Calculated properties

Calculations on one H2 molecule in Na2Si2O5 glass (at one cell's bottleneck, in a ring of 2 Na, 3 Si and 5 O atoms, centred 2 Å from the nearest atom of the undisturbed glass, closest contact H to O 2.15 Å) with transition-state theory on r²SCAN+rVV10 (remark: not checked against measurements; a learned potential made the glass; a lower path may be missing; uncertain by an order of magnitude or more; a real film may be far more permeable) yield a log10 of the permeability in mol/(m s Pa) (that cell's, dilute gas, 25 °C) of -28.4, a log10 of the permeability in mol/(m s Pa) (that cell's, dilute gas, 200 °C) of -22.8 and a log10 of the permeability in mol/(m s Pa) (that cell's, dilute gas, 400 °C) of -20.0.
Calculations on one H2O molecule in ZrSiO4 glass (at one cell's bottleneck, in a ring of 2 Zr, 4 Si and 6 O atoms, centred 2.05 Å from the nearest atom of the undisturbed glass, closest contact H to O 1.90 Å) with transition-state theory on r²SCAN+rVV10 (remark: not checked against measurements; a learned potential made the glass; bonds of the glass change; for the intact gas, which may also react with the glass; one of the path's saddles is unconfirmed, so the barrier may be too low; a lower path may be missing; uncertain by an order of magnitude or more; a real film may be far more permeable) yield a log10 of the permeability in mol/(m s Pa) (that cell's, dilute gas, 200 °C) of -19.5, a log10 of the permeability in mol/(m s Pa) (that cell's, dilute gas, 400 °C) of -18.3 and a log10 of the permeability in mol/(m s Pa) (that cell's, dilute gas, 900 °C) of -16.9.